Relaxed structures from a DFT study of the ligand transfer F* + SiHCl(CH3)2 → H* + SiFCl(CH3)2, which hands H to a top Al atom (originally bonded to 6 F) on α-AlF3(01-12) at its sixfold site

They can include metastable forms and reference structures, such as a clean host or a free molecule. Learned potentials proposed many of the starting structures, and made any amorphous part.

A slab (Al48C2ClF144H7Si), relaxed in r2SCAN+rVV10 with the first 56 atoms held:
203
Lattice="13.872 0 0 0.5614 13.8607 0 0 0 27.5" pbc="T T F"
F 6.68 0.451 6
F 13.616 0.451 6.001
F 3.353 3.916 6
F 10.285 3.914 6.001
F 6.958 7.379 6.001
F 13.898 7.383 6
F 3.633 10.847 6
F 10.57 10.849 6
F 1.965 0.369 7.363
F 8.901 0.369 7.363
F 3.991 1.794 7.396
F 10.927 1.794 7.397
F 5.574 3.834 7.363
F 12.509 3.834 7.362
F 0.663 5.26 7.395
F 7.6 5.259 7.396
F 2.246 7.3 7.363
F 9.181 7.299 7.362
F 4.272 8.725 7.396
F 11.207 8.725 7.395
F 5.854 10.765 7.363
F 12.791 10.765 7.363
F 0.944 12.19 7.396
F 7.88 12.19 7.396
Al 0.153 0.141 7.579
Al 7.089 0.141 7.579
Al 3.762 3.606 7.579
Al 10.697 3.606 7.58
Al 0.434 7.072 7.579
Al 7.37 7.071 7.579
Al 4.042 10.536 7.579
Al 10.978 10.537 7.579
Al 3.605 0.18 7.966
Al 10.541 0.18 7.967
Al 0.277 3.646 7.966
Al 7.214 3.645 7.967
Al 3.886 7.111 7.966
Al 10.822 7.111 7.965
Al 0.559 10.576 7.966
Al 7.494 10.576 7.966
F 6.93 1.913 8.076
F 13.866 1.913 8.076
F 2.002 3.298 8.083
F 8.938 3.297 8.086
F 3.603 5.378 8.076
F 10.539 5.378 8.075
F 5.611 6.763 8.085
F 12.546 6.763 8.082
F 7.211 8.843 8.075
F 14.147 8.843 8.077
F 2.283 10.227 8.084
F 9.219 10.228 8.083
F 3.883 12.308 8.076
F 10.819 12.308 8.077
F 5.891 13.693 8.084
F 12.827 13.693 8.084
F 4.144 3.334 9.419
F 11.075 3.338 9.421
F 7.752 6.804 9.42
F 4.423 10.269 9.423
F 11.355 10.272 9.424
F 1.092 13.73 9.42
F 8.029 13.735 9.423
F 0.797 6.819 9.451
F 3.292 0.604 9.615
F 10.231 0.599 9.62
F 6.899 4.071 9.615
F 13.833 4.068 9.612
F 3.578 7.537 9.614
F 10.524 7.537 9.616
F 7.179 11.002 9.614
F 14.118 10.988 9.617
F 5.457 0.598 10.876
F 12.39 0.598 10.885
F 0.666 2.009 10.863
F 7.603 2.018 10.881
F 2.132 4.054 10.87
F 9.065 4.064 10.877
F 4.289 5.476 10.87
F 11.213 5.481 10.879
F 5.745 7.531 10.868
F 12.681 7.528 10.933
F 0.949 8.939 10.923
F 7.886 8.949 10.879
F 2.412 10.99 10.871
F 9.343 10.996 10.875
F 4.556 12.411 10.883
F 11.49 12.414 10.892
Al 0.271 0.274 11.135
Al 7.209 0.278 11.138
Al 3.883 3.741 11.132
Al 10.819 3.742 11.135
Al 7.492 7.209 11.135
Al 4.16 10.669 11.139
Al 11.097 10.673 11.14
Al 0.563 7.199 11.205
Al 3.743 0.279 11.349
Al 0.417 3.736 11.342
Al 7.352 3.747 11.348
Al 4.033 7.206 11.345
Al 7.632 10.678 11.348
Al 10.679 0.281 11.367
Al 10.963 7.211 11.353
Al 0.697 10.671 11.353
F 3.497 2.043 11.614
F 10.426 2.047 11.616
F 5.599 3.42 11.613
F 12.533 3.414 11.609
F 7.103 5.51 11.614
F 14.042 5.487 11.622
F 2.293 6.864 11.61
F 9.206 6.886 11.602
F 3.782 8.969 11.617
F 10.705 8.976 11.615
F 5.879 10.353 11.611
F 12.812 10.356 11.615
F 7.382 12.441 11.614
F 14.319 12.439 11.605
F 2.552 13.817 11.611
F 9.483 13.82 11.617
F 6.897 0.747 12.875
F 13.84 0.744 12.87
F 3.572 4.211 12.868
F 10.51 4.212 12.872
F 7.194 7.676 12.874
F 3.856 11.138 12.877
F 10.776 11.138 12.873
F 14.175 7.616 12.952
F 4.137 0.008 13.07
F 11.055 0.018 13.091
F 0.808 3.421 13.054
F 7.74 3.475 13.069
F 4.463 6.928 13.055
F 11.31 6.931 13.074
F 1.104 10.43 13.063
F 8.014 10.406 13.07
F 0.954 5.553 14.334
F 2.451 7.582 14.341
F 2.125 0.648 14.413
F 4.279 2.146 14.403
F 11.207 2.153 14.432
F 5.728 4.108 14.419
F 12.665 4.101 14.426
F 7.876 5.61 14.41
F 4.565 9.081 14.416
F 11.478 9.076 14.421
F 6.005 11.042 14.433
F 12.938 11.048 14.389
F 1.242 12.544 14.398
F 8.148 12.542 14.41
Al 0.383 0.414 14.514
Al 7.304 0.419 14.522
F 9.043 0.638 14.452
Al 3.986 3.882 14.511
Al 10.92 3.885 14.516
Al 7.591 7.349 14.524
F 9.333 7.566 14.46
Al 4.261 10.816 14.526
Al 11.201 10.811 14.516
Al 0.715 7.304 14.674
Al 3.883 0.403 14.907
Al 0.567 3.859 14.874
Al 7.491 3.867 14.905
Al 4.165 7.332 14.88
Al 11.11 7.325 14.906
Al 0.831 10.796 14.893
Al 7.772 10.796 14.91
Al 10.82 0.4 14.974
F 5.681 0.094 15.104
F 12.639 0.08 15.1
F 0.252 2.061 15.128
F 7.172 2.068 15.128
F 2.368 3.541 15.097
F 9.289 3.555 15.091
F 3.853 5.525 15.125
F 10.782 5.518 15.146
F 5.967 7.018 15.098
F 12.873 6.994 15.053
F 0.509 9.029 15.078
F 7.456 8.996 15.128
F 2.641 10.489 15.108
F 9.568 10.482 15.088
F 11.068 12.441 15.148
F 4.133 12.466 15.13
F 1.137 6.959 16.442
F 3.594 0.83 16.49
H 10.571 0.781 16.48
F 0.299 4.26 16.481
F 7.208 4.282 16.493
F 3.896 7.724 16.483
F 10.849 7.733 16.506
F 0.531 11.246 16.47
F 7.497 11.212 16.498
Si 1.071 6.914 18.137
H 12.503 7.159 18.057
H 2.177 4.759 18.207
H 13.002 5.464 18.241
H 3.358 6.101 18.213
C 13.212 6.489 18.548
C 2.403 5.751 18.605
Cl 1.487 8.837 18.637
H 13.062 6.573 19.626
H 2.478 5.679 19.691
